DFT results

Formula, System, Method, Remark, Result
an isolated pair of neutral Kr and Mo atoms, "lowest electronic state found, classical scattering by the repulsive part of the potential, Mo striking Kr at rest, by laboratory energy", scalar-relativistic r²SCAN, not checked against measurements, Sn(E = 215 eV) 525 eV Å²; Sn(E = 644 eV) 975 eV Å²; Sn(E = 2145 eV) 1720 eV Å²; Sn(E = 6435 eV) 2700 eV Å²
an isolated pair of neutral Be and Cd atoms, "lowest electronic state found, classical scattering by the repulsive part of the potential, Be striking Cd at rest, by laboratory energy", scalar-relativistic r²SCAN, not checked against measurements, Sn(E = 108 eV) 35.1 eV Å²; Sn(E = 324 eV) 58.0 eV Å²; Sn(E = 1080 eV) 84.1 eV Å²; Sn(E = 3241 eV) 106 eV Å²
neutral H atom interacting with a neutral Zr atom in vacuum, "lowest-energy state found, classical scattering from the repulsive branch, H incident on Zr at rest, as a function of laboratory energy", scalar-relativistic r²SCAN, not checked against measurements, Sn(E = 101 eV) 2.42 eV Å²; Sn(E = 303 eV) 3.28 eV Å²; Sn(E = 1011 eV) 3.60 eV Å²; Sn(E = 3033 eV) 3.40 eV Å²
neutral Ni atom interacting with a neutral Ru atom in vacuum, "lowest-energy state found, classical scattering from the repulsive branch, Ru incident on Ni at rest, as a function of laboratory energy", scalar-relativistic r²SCAN, not checked against measurements, Sn(E = 272 eV) 473 eV Å²; Sn(E = 817 eV) 916 eV Å²; Sn(E = 2722 eV) 1740 eV Å²; Sn(E = 8166 eV) 2860 eV Å²
neutral C atom interacting with a neutral Cl atom in vacuum, "lowest-energy state found, classical scattering from the repulsive branch, C incident on Cl at rest, as a function of laboratory energy", scalar-relativistic r²SCAN, not checked against measurements, Sn(E = 134 eV) 102 eV Å²; Sn(E = 402 eV) 161 eV Å²; Sn(E = 1339 eV) 214 eV Å²; Sn(E = 4016 eV) 244 eV Å²
an isolated pair of neutral Br and Ir atoms, "lowest electronic state found, classical scattering by the repulsive part of the potential, Ir striking Br at rest, by laboratory energy", scalar-relativistic r²SCAN, not checked against measurements, Sn(E = 341 eV) 679 eV Å²; Sn(E = 1022 eV) 1350 eV Å²; Sn(E = 3406 eV) 2570 eV Å²; Sn(E = 10217 eV) 4260 eV Å²
neutral N atom interacting with a neutral Nb atom in vacuum, "lowest-energy state found, classical scattering from the repulsive branch, N incident on Nb at rest, as a function of laboratory energy", scalar-relativistic r²SCAN, not checked against measurements, Sn(E = 115 eV) 64.4 eV Å²; Sn(E = 345 eV) 120 eV Å²; Sn(E = 1151 eV) 193 eV Å²; Sn(E = 3452 eV) 256 eV Å²
an isolated pair of neutral C and Ca atoms, "lowest electronic state found, classical scattering by the repulsive part of the potential, C striking Ca at rest, by laboratory energy", scalar-relativistic r²SCAN, not checked against measurements, Sn(E = 130 eV) 90.6 eV Å²; Sn(E = 390 eV) 154 eV Å²; Sn(E = 1300 eV) 213 eV Å²; Sn(E = 3899 eV) 248 eV Å²
neutral S atom interacting with a neutral Zn atom in vacuum, "lowest-energy state found, classical scattering from the repulsive branch, Zn incident on S at rest, as a function of laboratory energy", scalar-relativistic r²SCAN, not checked against measurements, Sn(E = 304 eV) 408 eV Å²; Sn(E = 912 eV) 729 eV Å²; Sn(E = 3039 eV) 1290 eV Å²; Sn(E = 9118 eV) 1820 eV Å²
neutral Na atom interacting with a neutral Pd atom in vacuum, "lowest-energy state found, classical scattering from the repulsive branch, Na incident on Pd at rest, as a function of laboratory energy", scalar-relativistic r²SCAN, not checked against measurements, Sn(E = 122 eV) 121 eV Å²; Sn(E = 365 eV) 215 eV Å²; Sn(E = 1216 eV) 355 eV Å²; Sn(E = 3648 eV) 505 eV Å²
neutral Mn atom interacting with a neutral La atom in vacuum, "lowest-energy state found, classical scattering from the repulsive branch, La incident on Mn at rest, as a function of laboratory energy", scalar-relativistic r²SCAN, not checked against measurements, Sn(E = 353 eV) 577 eV Å²; Sn(E = 1059 eV) 1140 eV Å²; Sn(E = 3528 eV) 2140 eV Å²; Sn(E = 10585 eV) 3410 eV Å²
an isolated pair of neutral S atoms, "lowest electronic state found, classical scattering by the repulsive part of the potential, S striking S at rest, by laboratory energy", scalar-relativistic r²SCAN, not checked against measurements, Sn(E = 200 eV) 318 eV Å²; Sn(E = 600 eV) 528 eV Å²; Sn(E = 2000 eV) 773 eV Å²; Sn(E = 6000 eV) 982 eV Å²
neutral Zr atom interacting with a neutral Sb atom in vacuum, "lowest-energy state found, classical scattering from the repulsive branch, Sb incident on Zr at rest, as a function of laboratory energy", scalar-relativistic r²SCAN, not checked against measurements, Sn(E = 233 eV) 628 eV Å²; Sn(E = 700 eV) 1170 eV Å²; Sn(E = 2335 eV) 2140 eV Å²; Sn(E = 7004 eV) 3450 eV Å²
neutral P atom interacting with a neutral Kr atom in vacuum, "lowest-energy state found, classical scattering from the repulsive branch, P incident on Kr at rest, as a function of laboratory energy", scalar-relativistic r²SCAN, not checked against measurements, Sn(E = 137 eV) 213 eV Å²; Sn(E = 411 eV) 363 eV Å²; Sn(E = 1370 eV) 579 eV Å²; Sn(E = 4109 eV) 813 eV Å²
neutral C atom interacting with a neutral Xe atom in vacuum, "lowest-energy state found, classical scattering from the repulsive branch, Xe incident on C at rest, as a function of laboratory energy", scalar-relativistic r²SCAN, not checked against measurements, Sn(E = 1193 eV) 584 eV Å²; Sn(E = 3579 eV) 967 eV Å²; Sn(E = 11931 eV) 1490 eV Å²; Sn(E = 35793 eV) 1920 eV Å²
neutral Sc atom interacting with a neutral Mo atom in vacuum, "lowest-energy state found, classical scattering from the repulsive branch, Sc incident on Mo at rest, as a function of laboratory energy", scalar-relativistic r²SCAN, not checked against measurements, Sn(E = 147 eV) 242 eV Å²; Sn(E = 441 eV) 460 eV Å²; Sn(E = 1469 eV) 839 eV Å²; Sn(E = 4406 eV) 1250 eV Å²